Relaxed structures from a DFT study of Si on Sn's site in free-standing monolayer SnSe (puckered)

They can include metastable forms and reference structures, such as a clean host or a free molecule. Learned potentials proposed many of the starting structures, and made any amorphous part.

A slab (Se50SiSn49, charge +2), relaxed in r2SCAN+rVV10:
100
Lattice="20.8404 0 0 0 22.4615 0 0 0 19" pbc="T T F"
Se 2.131 2.576 7.756
Sn 4.234 22.311 7.796
Sn 20.649 4.72 8.019
Sn 0.049 0.106 8.115
Sn 12.486 4.493 8.135
Sn 16.554 4.535 8.092
Sn 8.397 4.6 8.108
Sn 4.16 9.06 8.144
Sn 16.604 9.068 8.134
Sn 20.83 9.057 8.132
Sn 4.167 17.915 8.146
Sn 8.372 22.455 8.134
Sn 16.696 0.05 8.22
Sn 4.172 4.526 8.172
Sn 8.332 9.019 8.23
Sn 12.507 9.062 8.21
Sn 4.165 13.498 8.203
Sn 8.325 13.521 8.241
Sn 20.834 13.5 8.194
Sn 8.357 17.974 8.229
Sn 20.822 17.953 8.182
Sn 12.518 22.455 8.191
Se 6.297 2.744 8.287
Se 18.727 2.74 8.312
Se 2.095 7.161 8.321
Se 18.713 7.175 8.326
Sn 12.469 13.502 8.299
Sn 16.693 13.518 8.269
Sn 12.527 18.01 8.29
Sn 16.672 17.987 8.306
Se 2.068 20.632 8.297
Se 14.552 2.617 8.432
Se 10.403 2.662 8.437
Se 6.179 7.106 8.442
Se 6.279 20.555 8.395
Se 10.437 7.201 8.467
Se 14.575 7.168 8.461
Se 2.063 11.629 8.459
Se 6.277 11.649 8.495
Se 10.368 11.567 8.523
Se 18.77 11.599 8.492
Se 14.571 11.674 8.504
Se 2.068 16.087 8.471
Se 6.257 16.091 8.49
Se 18.729 16.113 8.534
Se 10.417 20.579 8.485
Se 14.629 20.641 8.531
Se 10.456 16.146 8.574
Se 14.603 16.096 8.58
Se 18.856 20.729 8.608
Si 2.413 2.143 9.964
Se 4.077 0.585 10.435
Se 0.535 1.053 10.727
Se 20.72 4.992 10.691
Se 8.282 0.438 10.791
Se 3.374 4.057 10.827
Se 12.513 4.887 10.814
Se 16.669 4.861 10.782
Se 8.34 4.983 10.803
Se 0.051 9.26 10.837
Se 4.149 9.425 10.823
Se 16.672 9.384 10.815
Se 4.136 18.377 10.808
Se 12.478 0.399 10.86
Se 16.738 0.521 10.868
Se 8.224 9.259 10.946
Se 12.521 9.401 10.905
Se 4.157 13.838 10.88
Se 8.337 13.896 10.918
Se 20.836 13.862 10.872
Se 0.042 18.372 10.85
Se 8.299 18.386 10.908
Sn 6.266 2.387 10.952
Sn 18.707 2.56 10.996
Sn 1.924 6.788 10.967
Sn 18.673 6.839 11.023
Se 12.464 13.81 10.99
Se 16.701 13.843 10.956
Se 12.534 18.428 10.956
Se 16.714 18.414 10.982
Sn 2.105 20.265 11
Sn 10.403 2.261 11.109
Sn 14.573 2.277 11.121
Sn 14.563 6.748 11.121
Sn 10.488 6.772 11.133
Sn 6.461 7.013 11.095
Sn 18.772 11.196 11.146
Sn 2.073 11.256 11.132
Sn 6.243 20.215 11.076
Sn 6.181 11.284 11.166
Sn 10.474 11.26 11.176
Sn 14.619 11.268 11.174
Sn 2.073 15.723 11.154
Sn 6.235 15.733 11.168
Sn 10.403 15.746 11.239
Sn 14.598 15.684 11.241
Sn 18.785 15.729 11.206
Sn 18.795 20.213 11.244
Sn 10.423 20.269 11.17
Sn 14.604 20.305 11.21

A slab (Se50SiSn49, charge +2), relaxed in r2SCAN+rVV10:
100
Lattice="20.8404 0 0 0 22.4615 0 0 0 19" pbc="T T F"
Sn 4.681 0.223 7.884
Sn 20.334 0.228 7.887
Se 2.089 2.53 8.042
Sn 0 17.956 8.036
Sn 4.173 17.957 8.041
Sn 12.507 0.03 8.137
Sn 8.513 0.083 8.126
Sn 16.5 0.086 8.125
Sn 4.213 4.581 8.115
Sn 8.466 4.618 8.1
Sn 12.507 4.59 8.139
Sn 16.548 4.619 8.102
Sn 20.799 4.585 8.12
Sn 0.017 9.001 8.071
Sn 4.158 9.002 8.071
Sn 8.298 9.01 8.121
Sn 16.715 9.01 8.122
Sn 0.005 13.464 8.064
Sn 4.168 13.465 8.065
Sn 8.346 13.462 8.1
Sn 12.508 13.483 8.144
Sn 16.669 13.46 8.098
Sn 8.375 17.985 8.121
Sn 16.639 17.985 8.118
Sn 12.506 9.015 8.156
Sn 12.508 17.974 8.16
Se 6.301 2.715 8.32
Se 18.715 2.715 8.322
Se 2.087 16.109 8.334
Se 6.233 16.149 8.341
Se 18.781 16.149 8.338
Se 18.609 20.661 8.347
Se 10.464 2.708 8.434
Se 14.55 2.709 8.432
Se 2.088 7.136 8.365
Se 6.219 7.096 8.371
Se 10.393 7.143 8.424
Se 14.619 7.142 8.422
Se 18.795 7.094 8.371
Se 2.087 11.604 8.354
Se 6.262 11.617 8.382
Se 10.43 11.596 8.402
Se 14.584 11.595 8.401
Se 18.753 11.615 8.381
Se 10.426 16.115 8.438
Se 14.589 16.116 8.436
Se 10.457 20.613 8.437
Se 14.557 20.614 8.436
Se 6.406 20.658 8.352
Se 2.089 21.204 8.406
Si 2.088 0.825 9.543
Se 0.105 0.6 10.625
Se 4.075 0.597 10.622
Se 0.01 9.363 10.747
Se 4.166 9.366 10.747
Se 0.012 13.866 10.735
Se 4.161 13.866 10.736
Se 0.034 18.443 10.685
Se 4.14 18.443 10.69
Se 12.506 0.407 10.809
Se 8.343 0.509 10.785
Se 16.67 0.509 10.784
Se 0.038 4.848 10.774
Se 4.136 4.845 10.769
Se 8.293 4.882 10.787
Se 16.719 4.883 10.79
Se 12.506 4.97 10.822
Se 12.507 9.344 10.837
Se 8.311 9.37 10.789
Se 16.703 9.368 10.79
Se 12.508 13.849 10.82
Se 8.314 13.878 10.771
Se 16.7 13.878 10.769
Se 8.307 18.393 10.801
Se 12.507 18.379 10.839
Se 16.709 18.395 10.797
Sn 6.389 2.563 11.006
Sn 18.619 2.564 11.008
Sn 2.087 6.746 11.043
Sn 2.088 11.235 11.032
Sn 2.086 15.718 11.015
Sn 6.237 15.729 11.025
Sn 18.777 15.73 11.023
Sn 6.272 20.263 11.021
Sn 18.744 20.264 11.015
Sn 10.46 2.299 11.113
Sn 14.552 2.301 11.111
Sn 6.165 6.755 11.057
Sn 10.428 6.812 11.101
Sn 14.583 6.812 11.099
Sn 18.849 6.757 11.058
Sn 6.229 11.241 11.061
Sn 10.392 11.228 11.077
Sn 14.621 11.227 11.076
Sn 18.786 11.239 11.06
Sn 10.422 15.71 11.105
Sn 14.594 15.711 11.104
Sn 2.086 20.23 11.079
Sn 10.431 20.242 11.116
Sn 14.584 20.242 11.114

A slab (Se50SiSn49, charge +2), relaxed in r2SCAN+rVV10:
100
Lattice="20.8404 0 0 0 22.4615 0 0 0 19" pbc="T T F"
Sn 4.244 22.424 7.898
Sn 20.761 22.423 7.897
Se 2.084 2.685 8.034
Sn 8.422 4.56 8.02
Sn 16.581 4.563 8.018
Sn 4.346 4.75 8.042
Sn 20.661 4.753 8.04
Sn 4.185 17.91 8.042
Sn 20.821 17.908 8.034
Sn 12.503 0.019 8.09
Sn 8.37 0.079 8.101
Sn 16.637 0.08 8.09
Sn 12.502 4.541 8.076
Sn 8.35 9.034 8.11
Sn 12.503 9.023 8.132
Sn 16.656 9.035 8.112
Sn 0.009 9.067 8.054
Sn 4.159 9.067 8.053
Sn 4.18 13.48 8.083
Sn 8.355 13.494 8.118
Sn 16.653 13.492 8.118
Sn 20.828 13.479 8.083
Sn 8.35 17.985 8.136
Sn 16.657 17.982 8.128
Se 18.736 2.746 8.243
Sn 12.504 13.474 8.151
Sn 12.504 18.032 8.156
Se 2.081 20.655 8.227
Se 6.27 2.743 8.251
Se 6.224 7.123 8.346
Se 18.785 7.123 8.343
Se 2.085 7.213 8.318
Se 2.084 16.087 8.346
Se 10.445 2.659 8.363
Se 14.559 2.66 8.357
Se 10.405 7.149 8.377
Se 14.601 7.15 8.375
Se 2.085 11.609 8.356
Se 6.282 11.642 8.38
Se 10.435 11.589 8.403
Se 14.572 11.587 8.402
Se 18.726 11.639 8.379
Se 6.278 16.085 8.374
Se 18.729 16.083 8.371
Se 10.431 16.159 8.437
Se 14.575 16.158 8.436
Se 10.39 20.641 8.402
Se 14.616 20.642 8.398
Se 6.25 20.655 8.391
Se 18.754 20.651 8.376
Si 2.082 1.563 9.906
Se 16.717 0.524 10.747
Se 0.204 0.678 10.651
Se 3.96 0.675 10.653
Se 0.049 4.892 10.699
Se 4.12 4.89 10.7
Se 8.298 4.878 10.718
Se 16.709 4.879 10.717
Se 4.181 9.383 10.734
Se 20.828 9.381 10.735
Se 0.011 18.339 10.702
Se 4.154 18.342 10.711
Se 12.503 0.394 10.764
Se 8.29 0.52 10.759
Se 12.503 4.936 10.756
Se 12.503 9.323 10.824
Se 8.316 9.357 10.779
Se 16.691 9.357 10.781
Se 0 13.846 10.757
Se 4.167 13.845 10.758
Se 8.36 13.866 10.798
Se 12.504 13.854 10.825
Se 16.647 13.866 10.797
Se 8.295 18.402 10.818
Se 12.505 18.446 10.831
Se 16.713 18.401 10.81
Sn 6.402 2.603 10.928
Sn 18.601 2.608 10.92
Sn 2.083 20.174 10.927
Sn 10.444 2.289 11.045
Sn 14.562 2.291 11.039
Sn 2.084 6.801 10.989
Sn 6.185 6.768 11.034
Sn 10.442 6.798 11.044
Sn 14.564 6.799 11.042
Sn 18.823 6.772 11.031
Sn 2.085 11.246 11.034
Sn 2.084 15.701 11.032
Sn 18.753 15.705 11.049
Sn 18.774 20.192 11.04
Sn 10.402 11.215 11.078
Sn 14.604 11.216 11.077
Sn 6.247 11.251 11.056
Sn 18.762 11.251 11.056
Sn 6.254 15.705 11.051
Sn 10.431 15.726 11.103
Sn 14.577 15.727 11.102
Sn 6.237 20.197 11.054
Sn 10.417 20.294 11.079
Sn 14.593 20.295 11.075

A slab (Se50SiSn49), relaxed in r2SCAN+rVV10:
100
Lattice="20.8404 0 0 0 22.4615 0 0 0 19" pbc="T T F"
Sn 0.02 0.002 7.961
Sn 4.15 0 7.963
Sn 4.174 17.97 8.047
Sn 20.835 17.969 8.044
Sn 12.505 0.041 8.083
Sn 8.327 0.054 8.075
Sn 16.684 0.054 8.073
Sn 0.011 4.533 8.089
Sn 4.158 4.53 8.087
Sn 8.331 4.522 8.082
Sn 12.504 4.52 8.1
Sn 16.678 4.523 8.083
Sn 0.002 9.013 8.101
Sn 4.167 9.012 8.098
Sn 8.337 9.008 8.104
Sn 12.504 9.002 8.121
Sn 16.671 9.01 8.107
Sn 4.175 13.496 8.087
Sn 8.346 13.504 8.106
Sn 12.505 13.509 8.116
Sn 16.663 13.504 8.108
Sn 20.834 13.497 8.089
Sn 8.338 18.007 8.093
Sn 12.505 18.03 8.111
Sn 16.672 18.009 8.093
Se 2.084 2.639 8.335
Se 6.236 2.661 8.309
Se 10.416 2.655 8.341
Se 14.593 2.654 8.341
Se 18.772 2.663 8.308
Se 6.252 7.148 8.349
Se 18.757 7.148 8.348
Se 2.085 16.116 8.321
Se 6.269 16.123 8.342
Se 18.74 16.124 8.344
Se 2.084 20.588 8.268
Se 6.231 20.647 8.318
Se 10.408 20.645 8.343
Se 14.601 20.645 8.343
Se 18.78 20.648 8.316
Se 10.417 7.136 8.367
Se 14.592 7.138 8.366
Se 2.084 7.155 8.366
Se 2.084 11.64 8.352
Se 6.265 11.639 8.359
Se 10.434 11.642 8.374
Se 14.575 11.64 8.374
Se 18.744 11.64 8.361
Se 10.421 16.162 8.371
Se 14.59 16.164 8.372
Se 0.173 0.511 10.611
Se 3.995 0.51 10.612
Se 8.288 0.431 10.737
Se 12.504 0.415 10.748
Se 16.72 0.429 10.735
Si 2.084 2.135 10.702
Se 0.004 18.373 10.704
Se 4.165 18.373 10.707
Se 0.005 4.878 10.754
Se 4.165 4.877 10.751
Se 8.316 4.873 10.752
Se 12.505 4.887 10.769
Se 16.693 4.875 10.753
Se -0.001 9.395 10.767
Se 4.171 9.395 10.763
Se 8.341 9.391 10.768
Se 12.504 9.375 10.787
Se 16.669 9.391 10.772
Se 4.171 13.889 10.751
Se 8.346 13.897 10.77
Se 12.505 13.912 10.782
Se 16.664 13.897 10.773
Se 20.838 13.89 10.752
Se 8.308 18.421 10.759
Se 12.505 18.425 10.773
Se 16.701 18.423 10.759
Sn 2.084 20.243 10.949
Sn 6.163 2.306 10.973
Sn 10.395 2.271 11.007
Sn 14.613 2.271 11.006
Sn 18.843 2.304 10.971
Sn 2.085 6.726 11.031
Sn 6.223 6.739 11.015
Sn 10.407 6.741 11.029
Sn 14.602 6.743 11.028
Sn 18.788 6.742 11.014
Sn 10.421 11.246 11.038
Sn 14.587 11.246 11.039
Sn 2.085 11.257 11.019
Sn 6.254 11.254 11.026
Sn 18.755 11.254 11.028
Sn 2.084 15.754 10.994
Sn 6.252 15.755 11.01
Sn 10.421 15.768 11.034
Sn 14.588 15.768 11.035
Sn 18.757 15.755 11.012
Sn 6.226 20.259 10.979
Sn 10.41 20.287 11.011
Sn 14.6 20.289 11.012
Sn 18.786 20.259 10.977

A slab (Se50SiSn49, charge +1, net moment 1 μB), relaxed in r2SCAN+rVV10:
100
Lattice="20.8404 0 0 0 22.4615 0 0 0 19" pbc="T T F"
Sn 0.004 22.452 7.921
Sn 4.165 22.452 7.918
Sn 8.377 4.54 8.027
Sn 16.631 4.542 8.027
Sn 4.248 4.634 7.992
Sn 20.762 4.638 7.993
Sn 4.181 17.937 8.047
Sn 20.827 17.937 8.046
Sn 12.505 0.028 8.082
Sn 8.337 0.061 8.075
Sn 16.672 0.062 8.073
Se 2.086 2.687 8.068
Sn 12.504 4.522 8.073
Sn 0.001 9.046 8.057
Sn 4.17 9.046 8.057
Sn 8.342 9.016 8.1
Sn 12.504 9.009 8.123
Sn 16.667 9.017 8.102
Sn 4.18 13.491 8.089
Sn 8.355 13.5 8.125
Sn 12.505 13.492 8.15
Sn 16.655 13.499 8.125
Sn 20.829 13.491 8.089
Sn 8.342 18.001 8.125
Sn 12.505 18.041 8.148
Sn 16.668 18.001 8.123
Se 6.252 2.698 8.233
Se 18.758 2.7 8.23
Se 2.084 20.607 8.237
Se 10.428 2.651 8.333
Se 14.581 2.651 8.332
Se 6.239 7.139 8.326
Se 18.771 7.138 8.324
Se 2.085 7.185 8.299
Se 2.084 11.629 8.348
Se 2.084 16.097 8.336
Se 18.793 20.665 8.35
Se 10.413 7.138 8.356
Se 14.596 7.139 8.355
Se 6.277 11.639 8.37
Se 10.439 11.617 8.4
Se 14.571 11.615 8.399
Se 18.732 11.639 8.369
Se 6.276 16.104 8.37
Se 18.733 16.103 8.369
Se 10.423 16.17 8.42
Se 14.587 16.17 8.419
Se 10.397 20.642 8.371
Se 14.612 20.643 8.37
Se 6.216 20.665 8.351
Si 2.087 2.015 10.255
Se 0.229 0.642 10.589
Se 3.945 0.641 10.588
Se 12.505 0.411 10.749
Se 8.274 0.476 10.732
Se 16.738 0.478 10.73
Se 0.051 4.855 10.663
Se 4.12 4.855 10.662
Se 8.298 4.865 10.711
Se 12.505 4.898 10.747
Se 16.711 4.866 10.711
Se 4.172 9.38 10.732
Se 20.838 9.379 10.732
Se 0.012 18.357 10.71
Se 4.156 18.359 10.711
Se 12.505 9.336 10.804
Se 8.326 9.36 10.771
Se 16.684 9.359 10.773
Se -0.001 13.864 10.758
Se 4.17 13.864 10.759
Se 8.353 13.877 10.797
Se 12.505 13.889 10.819
Se 16.656 13.877 10.797
Se 8.292 18.429 10.798
Se 12.505 18.448 10.815
Se 16.716 18.429 10.795
Sn 6.256 2.456 10.908
Sn 18.753 2.46 10.904
Sn 2.083 20.213 10.927
Sn 10.41 2.28 11.007
Sn 14.6 2.281 11.006
Sn 6.196 6.73 10.993
Sn 18.814 6.732 10.991
Sn 2.086 6.758 10.961
Sn 10.415 6.75 11.019
Sn 14.592 6.751 11.018
Sn 2.085 11.245 11.018
Sn 6.249 11.241 11.039
Sn 18.761 11.241 11.038
Sn 2.084 15.725 11.015
Sn 6.253 15.727 11.041
Sn 18.756 15.726 11.04
Sn 6.225 20.237 11.012
Sn 18.784 20.235 11.011
Sn 10.412 20.305 11.045
Sn 14.598 20.306 11.044
Sn 10.411 11.213 11.066
Sn 14.598 11.213 11.065
Sn 10.425 15.746 11.082
Sn 14.585 15.746 11.082

A slab (Se50SiSn49, charge +1, net moment 1 μB), relaxed in HSE06:
100
Lattice="20.9809 0 0 0 22.5508 0 0 0 19" pbc="T T F"
Sn 0.011 0.002 7.964
Sn 4.187 0.002 7.972
Sn 4.278 4.656 8.047
Sn 20.898 4.658 8.046
Sn 12.589 0.041 8.117
Sn 8.392 0.071 8.114
Sn 16.787 0.072 8.115
Se 2.096 2.684 8.108
Sn 12.589 4.548 8.103
Sn 8.434 4.57 8.067
Sn 16.743 4.572 8.068
Sn 0 9.091 8.091
Sn 4.197 9.091 8.09
Sn 8.399 9.061 8.119
Sn 12.589 9.056 8.14
Sn 16.778 9.061 8.121
Sn 4.207 13.557 8.113
Sn 8.409 13.564 8.14
Sn 16.77 13.564 8.141
Sn 20.971 13.557 8.114
Sn 4.209 18.021 8.083
Sn 20.969 18.021 8.083
Sn 8.4 18.081 8.143
Sn 16.779 18.081 8.144
Se 6.296 2.72 8.217
Se 18.881 2.721 8.216
Sn 12.589 13.553 8.153
Sn 12.59 18.123 8.169
Se 2.099 20.697 8.23
Se 10.498 2.67 8.303
Se 14.679 2.671 8.304
Se 2.098 7.224 8.269
Se 6.281 7.174 8.29
Se 10.483 7.177 8.314
Se 14.694 7.177 8.315
Se 18.896 7.174 8.291
Se 2.098 11.684 8.31
Se 6.317 11.696 8.326
Se 10.508 11.673 8.348
Se 14.67 11.672 8.348
Se 18.86 11.696 8.327
Se 2.099 16.172 8.307
Se 6.317 16.177 8.33
Se 18.861 16.177 8.331
Se 10.467 20.734 8.337
Se 14.712 20.734 8.338
Se 6.258 20.753 8.338
Se 18.921 20.754 8.336
Se 10.494 16.242 8.374
Se 14.685 16.242 8.375
Si 2.094 1.996 10.285
Se 0.235 0.641 10.635
Se 3.956 0.644 10.641
Se 0.036 4.899 10.709
Se 4.161 4.9 10.709
Se 0.009 18.434 10.748
Se 4.187 18.435 10.748
Se 12.588 0.419 10.784
Se 8.333 0.493 10.769
Se 16.844 0.493 10.77
Se 8.356 4.895 10.75
Se 12.589 4.934 10.775
Se 16.822 4.895 10.75
Se 4.2 9.427 10.764
Se 8.385 9.412 10.787
Se 12.588 9.385 10.818
Se 16.792 9.412 10.789
Se 20.978 9.427 10.765
Se 4.2 13.927 10.783
Se 8.411 13.94 10.812
Se 16.767 13.939 10.813
Se 20.978 13.926 10.784
Se 12.589 13.951 10.822
Se 8.355 18.502 10.816
Se 12.59 18.529 10.835
Se 16.824 18.503 10.817
Sn 6.303 2.482 10.888
Sn 18.873 2.483 10.887
Sn 2.099 6.804 10.93
Sn 2.098 20.296 10.919
Sn 10.48 2.302 10.977
Sn 14.696 2.302 10.977
Sn 6.245 6.779 10.96
Sn 10.49 6.795 10.976
Sn 14.687 6.796 10.978
Sn 18.933 6.78 10.961
Sn 2.099 11.302 10.979
Sn 6.293 11.299 10.993
Sn 10.483 11.273 11.014
Sn 14.694 11.272 11.014
Sn 18.886 11.299 10.994
Sn 2.099 15.794 10.982
Sn 6.297 15.798 11
Sn 10.496 15.814 11.035
Sn 14.682 15.814 11.036
Sn 18.881 15.797 11.001
Sn 6.278 20.31 10.996
Sn 18.902 20.312 10.994
Sn 10.486 20.394 11.009
Sn 14.693 20.394 11.009

A slab (Se50SiSn49), relaxed in HSE06:
100
Lattice="20.9809 0 0 0 22.5508 0 0 0 19" pbc="T T F"
Sn 0.024 0.004 7.997
Sn 4.174 0.002 7.991
Sn 12.589 0.042 8.122
Sn 8.382 0.054 8.113
Sn 16.797 0.054 8.115
Sn 0.01 4.549 8.121
Sn 4.186 4.547 8.119
Sn 8.389 4.543 8.115
Sn 12.59 4.538 8.137
Sn 16.79 4.542 8.118
Sn 8.391 9.045 8.141
Sn 16.785 9.046 8.142
Sn 0.002 9.051 8.138
Sn 4.195 9.052 8.137
Sn 4.202 13.551 8.128
Sn 8.401 13.559 8.144
Sn 16.776 13.558 8.145
Sn 20.974 13.552 8.129
Sn 4.201 18.041 8.084
Sn 20.975 18.04 8.084
Sn 8.394 18.079 8.129
Sn 12.589 18.104 8.149
Sn 16.784 18.08 8.13
Sn 12.588 9.038 8.154
Sn 12.589 13.563 8.151
Se 2.098 20.667 8.231
Se 2.098 2.644 8.31
Se 6.279 2.675 8.272
Se 10.487 2.665 8.311
Se 14.692 2.664 8.312
Se 18.898 2.675 8.274
Se 2.098 7.182 8.333
Se 6.292 7.177 8.32
Se 10.487 7.165 8.336
Se 14.689 7.166 8.335
Se 18.884 7.176 8.32
Se 2.098 11.684 8.326
Se 6.306 11.684 8.333
Se 10.504 11.687 8.346
Se 14.673 11.686 8.346
Se 18.871 11.684 8.334
Se 2.098 16.177 8.295
Se 6.31 16.185 8.315
Se 10.49 16.225 8.343
Se 14.688 16.226 8.344
Se 18.866 16.185 8.316
Se 6.271 20.728 8.287
Se 10.478 20.727 8.315
Se 14.699 20.726 8.316
Se 18.907 20.728 8.29
Se 0.189 0.525 10.641
Se 4.009 0.522 10.635
Si 2.102 2.153 10.671
Se 0.005 18.446 10.743
Se 4.192 18.446 10.742
Se 8.34 0.434 10.773
Se 12.588 0.416 10.786
Se 16.837 0.431 10.775
Se 0.003 4.893 10.784
Se 4.192 4.893 10.782
Se 8.371 4.891 10.785
Se 12.588 4.906 10.803
Se 16.805 4.893 10.787
Se -0.002 9.429 10.803
Se 4.198 9.429 10.802
Se 8.396 9.428 10.804
Se 12.587 9.41 10.819
Se 16.781 9.427 10.806
Se 4.198 13.943 10.79
Se 16.776 13.95 10.808
Se 20.978 13.943 10.791
Se 8.401 13.951 10.808
Se 12.589 13.967 10.815
Se 8.363 18.495 10.793
Se 12.589 18.498 10.809
Se 16.815 18.496 10.795
Sn 6.201 2.322 10.934
Sn 18.979 2.319 10.936
Sn 2.098 20.326 10.911
Sn 6.27 20.338 10.948
Sn 18.91 20.339 10.95
Sn 10.463 2.281 10.976
Sn 14.715 2.279 10.977
Sn 2.097 6.754 10.994
Sn 6.262 6.765 10.984
Sn 10.477 6.768 10.997
Sn 14.7 6.769 10.997
Sn 18.914 6.766 10.984
Sn 2.098 11.301 10.992
Sn 6.296 11.298 10.999
Sn 10.49 11.29 11.009
Sn 14.685 11.289 11.009
Sn 18.881 11.298 10.999
Sn 2.098 15.817 10.967
Sn 6.294 15.819 10.982
Sn 10.491 15.83 11.005
Sn 14.686 15.83 11.006
Sn 18.883 15.818 10.983
Sn 10.48 20.37 10.982
Sn 14.699 20.371 10.983

A slab (Se50SiSn49, charge -1, net moment 1 μB), relaxed in r2SCAN+rVV10:
100
Lattice="20.8404 0 0 0 22.4615 0 0 0 19" pbc="T T F"
Sn 0.021 0.021 7.983
Sn 4.118 0.008 7.972
Sn 8.307 0.048 8.076
Sn 12.515 0.036 8.079
Sn 16.706 0.063 8.085
Sn 4.132 4.547 8.101
Sn 8.312 4.518 8.079
Sn 12.515 4.515 8.094
Sn 16.703 4.533 8.088
Sn 0.01 4.559 8.108
Sn -0.001 9.045 8.132
Sn 4.143 9.034 8.124
Sn 8.323 9.007 8.112
Sn 12.517 8.996 8.12
Sn 16.691 9.024 8.121
Sn 4.152 13.512 8.121
Sn 8.332 13.501 8.121
Sn 12.515 13.506 8.121
Sn 16.681 13.518 8.13
Sn 20.83 13.522 8.126
Sn 4.149 17.977 8.071
Sn 8.319 18.003 8.1
Sn 12.514 18.029 8.116
Sn 16.692 18.018 8.111
Sn 20.831 17.99 8.078
Se 2.076 2.624 8.332
Se 14.602 2.644 8.312
Se 18.781 2.637 8.287
Se 6.222 2.652 8.282
Se 10.412 2.651 8.307
Se 6.24 7.145 8.334
Se 10.416 7.132 8.337
Se 14.6 7.125 8.343
Se 18.76 7.133 8.342
Se 2.076 16.088 8.327
Se 6.259 16.108 8.34
Se 18.743 16.097 8.347
Se 2.076 20.556 8.265
Se 6.213 20.636 8.303
Se 10.404 20.641 8.318
Se 14.608 20.634 8.324
Se 18.787 20.624 8.31
Se 2.075 7.14 8.357
Se 2.076 11.621 8.36
Se 6.255 11.629 8.355
Se 10.434 11.638 8.357
Se 14.578 11.633 8.364
Se 18.745 11.619 8.363
Se 10.415 16.161 8.353
Se 14.596 16.155 8.36
Se 0.173 0.507 10.629
Se 3.998 0.503 10.618
Se 8.29 0.411 10.736
Se 12.497 0.398 10.741
Se 16.712 0.421 10.744
Si 2.091 2.128 10.699
Se 8.318 4.849 10.748
Se 0.001 18.367 10.735
Se 4.171 18.358 10.729
Se 4.172 4.875 10.763
Se 12.497 4.86 10.761
Se 16.684 4.86 10.756
Se 20.838 4.882 10.77
Se 12.497 9.343 10.786
Se 4.178 9.384 10.788
Se 8.35 9.366 10.776
Se 16.651 9.381 10.784
Se 20.834 9.393 10.796
Se 4.18 13.877 10.782
Se 8.353 13.87 10.784
Se 12.496 13.894 10.785
Se 16.648 13.886 10.792
Se 20.833 13.885 10.787
Se 8.311 18.406 10.763
Se 12.496 18.408 10.776
Se 16.69 18.416 10.773
Sn 6.182 2.319 10.944
Sn 18.829 2.307 10.949
Sn 2.096 20.234 10.945
Sn 10.391 2.294 10.97
Sn 14.592 2.285 10.975
Sn 2.094 6.729 11.018
Sn 18.766 6.741 11.006
Sn 6.243 6.752 10.996
Sn 10.406 6.761 10.995
Sn 14.576 6.75 11.002
Sn 2.096 11.254 11.025
Sn 6.28 11.263 11.018
Sn 10.424 11.265 11.017
Sn 14.556 11.255 11.024
Sn 18.732 11.251 11.028
Sn 2.095 15.748 10.998
Sn 6.279 15.764 11.006
Sn 10.42 15.791 11.013
Sn 14.561 15.782 11.02
Sn 18.735 15.752 11.014
Sn 6.243 20.269 10.963
Sn 10.408 20.313 10.984
Sn 14.575 20.305 10.991
Sn 18.769 20.258 10.971

A slab (Se50SiSn49, charge -1, net moment 1 μB), relaxed in r2SCAN+rVV10:
100
Lattice="20.8404 0 0 0 22.4615 0 0 0 19" pbc="T T F"
Sn 0.034 0.023 7.987
Sn 4.128 0.024 7.982
Sn 12.508 0.032 8.066
Sn 8.302 0.056 8.073
Sn 16.71 0.06 8.079
Sn 8.309 4.527 8.076
Sn 12.511 4.512 8.082
Sn 16.706 4.529 8.083
Sn 0.026 4.561 8.11
Sn 4.138 4.556 8.108
Sn 0.014 9.042 8.12
Sn 4.153 9.04 8.116
Sn 8.318 9.01 8.097
Sn 12.511 8.997 8.101
Sn 16.698 9.021 8.105
Sn 0.004 13.521 8.108
Sn 4.161 13.519 8.106
Sn 8.326 13.507 8.101
Sn 12.509 13.506 8.099
Sn 16.687 13.512 8.104
Sn 0.007 17.995 8.072
Sn 4.156 17.989 8.069
Sn 8.313 18.01 8.09
Sn 12.508 18.025 8.095
Sn 16.698 18.014 8.093
Se 2.082 2.622 8.333
Se 18.786 2.648 8.287
Se 6.223 2.65 8.281
Se 10.411 2.656 8.302
Se 14.603 2.651 8.308
Se 6.242 7.139 8.331
Se 10.415 7.136 8.328
Se 14.602 7.138 8.33
Se 18.769 7.138 8.331
Se 6.255 11.63 8.348
Se 10.431 11.643 8.342
Se 14.583 11.64 8.345
Se 2.083 16.097 8.328
Se 6.258 16.11 8.334
Se 18.749 16.109 8.342
Se 10.414 16.162 8.34
Se 14.596 16.162 8.344
Se 2.081 20.563 8.263
Se 6.217 20.636 8.299
Se 10.402 20.643 8.312
Se 14.608 20.642 8.316
Se 18.789 20.631 8.308
Se 2.083 7.141 8.355
Se 2.084 11.624 8.351
Se 18.754 11.628 8.35
Se 0.172 0.511 10.635
Se 4.003 0.507 10.63
Se 8.3 0.419 10.733
Se 12.502 0.399 10.728
Se 16.71 0.42 10.739
Si 2.087 2.131 10.701
Se 8.326 4.86 10.745
Se 12.505 4.868 10.747
Se -0.002 18.371 10.73
Se 4.172 18.37 10.726
Se 0 4.883 10.773
Se 4.175 4.881 10.77
Se 16.685 4.863 10.75
Se 4.18 9.394 10.779
Se 8.356 9.377 10.759
Se 12.504 9.352 10.766
Se 16.657 9.381 10.767
Se 20.834 9.398 10.784
Se 4.18 13.886 10.768
Se 8.359 13.881 10.763
Se 12.503 13.891 10.762
Se 16.649 13.884 10.767
Se 20.833 13.888 10.77
Se 8.318 18.407 10.753
Se 12.502 18.405 10.755
Se 16.686 18.41 10.757
Sn 6.191 2.315 10.943
Sn 18.822 2.313 10.949
Sn 2.089 20.238 10.943
Sn 10.409 2.298 10.965
Sn 14.596 2.293 10.97
Sn 2.092 6.73 11.018
Sn 6.25 6.75 10.996
Sn 18.766 6.748 10.997
Sn 10.423 6.767 10.988
Sn 14.585 6.766 10.99
Sn 2.09 11.255 11.016
Sn 6.285 11.259 11.012
Sn 10.438 11.271 11.004
Sn 14.567 11.269 11.007
Sn 18.731 11.258 11.015
Sn 2.089 15.746 10.996
Sn 6.281 15.76 10.999
Sn 10.434 15.791 11
Sn 14.568 15.789 11.004
Sn 18.731 15.753 11.005
Sn 6.25 20.268 10.959
Sn 10.421 20.31 10.977
Sn 14.579 20.307 10.98
Sn 18.76 20.259 10.966
